crystal, functional, "d_min(C–Ir), adsorbate C to surface Ir [angstrom]", longest C-C bond length in the adsorbate [angstrom]
CH3CH2CHC adsorbed on the Ir(211) surface, rev-vdW-DF2, 2.00, 1.52